solid Ru(cod)(C7H7F) (C7H7F has SMILES Cc1ccc(F)cc1) (molecular solid with P21/c symmetry, 4-formula-unit primitive cell, idealized ordered version of a disordered crystal) was studied in rev-vdW-DF2, where its average ruthenium–carbon bond length equals 2.207 Å, its closest approach of carbon and hydrogen atoms in different molecules equals 2.60 Å, its shortest H···H contact between neighboring molecules equals 2.20 Å and its shortest C···C contact between neighboring molecules equals 3.49 Å.